{"formula": "CaPdH₂", "sg": "P4/mmm", "xc": "r2SCAN+rVV10", "formation energy from the elements [eV per atom]": -0.62}
{"formula": "lithium azide", "sg": "C2/m", "xc": "r2SCAN+D4", "formation energy from the elements [eV per atom]": -0.20, "lab value": "formation enthalpy = 2.6 kcal/mol (298 K)"}
{"formula": "Nb₂CoGa₈", "sg": "P4/mmm", "xc": "DFT-LDA", "formation energy from the elements [eV per atom]": -0.24}
{"formula": "ThAu₂Al₂", "sg": "I4/mmm", "xc": "DFT (PBEsol)", "formation energy from the elements [eV per atom]": -0.69}